formula, system, method, remark, "log10 of the uptake rate ratio, NiAl(110) versus SiO2, 250 °C", "log10 of the uptake rate ratio, NiAl(110) versus SiO2, 400 °C", "log10 of the uptake rate ratio, NiAl(110) versus SiO2, 550 °C"
bare NiAl(110) vs. amorphous SiO2 (4.1 OH nm⁻²), "initial uptake of MoCl5 after the inhibitor aniline (100 Pa; a layer with a one-molecule gap in each cell wherever it stays), gas-phase precursor at a pressure of 10 Pa", transition-state theory on optB88-vdW//r2SCAN+rVV10 (no better than guessing on published processes), "r2SCAN+rVV10 missed its lab check on sticking probabilities; first steps on ideal surfaces, not a film's selectivity; one patch of a glass that a learned potential made; the slab has a lower form; this approach missed its lab check on selectivity", 0.0, 0.4, 1.0